- Hf4RhIn in P4/mmm: DFT-PBEsol in-plane ρλ product 12.44 10⁻¹⁶ Ω m², ρλ along the c-axis 36.13 10⁻¹⁶ Ω m², VRH Poisson's ratio 0.315, longitudinal wave velocity of the polycrystalline aggregate 3.966 km/s, transverse wave speed cT in a polycrystalline solid 2.062 km/s, θD^el 253.6 K
- hexagonal YHfB4 in P6/mmm, hexagonal: DFT-PBEsol in-plane ρλ product 11.41 10⁻¹⁶ Ω m², ρλ along the c-axis 15.06 10⁻¹⁶ Ω m², VRH Poisson's ratio 0.131, longitudinal wave velocity of the polycrystalline aggregate 7.804 km/s, transverse wave speed cT in a polycrystalline solid 5.085 km/s, θD^el 753.5 K
- MoCu3 in P4/mmm, on the lattice of TaCu3: DFT-r2SCAN in-plane ρλ product 7.258 10⁻¹⁶ Ω m², ρλ along the c-axis 8.666 10⁻¹⁶ Ω m²
- LaLu2Zn in P4mm, on the lattice of LaSc2Zn: DFT-r2SCAN in-plane ρλ product 13.99 10⁻¹⁶ Ω m², ρλ along the c-axis 27.58 10⁻¹⁶ Ω m²